Simulation summary

Task: estimate the r²SCAN+D3(BJ)-ATM result for C20H14N4 (P-1) (at 3 GPa).
Answer: orientationally averaged effective hole mass (harmonic average) 1.589 m₀

Q: What does r²SCAN+rVV10 give for α-KrF₂ (at 1 GPa) (remark: doubtful)?
A: The orientationally averaged effective hole mass (harmonic average) is 2.640 m₀.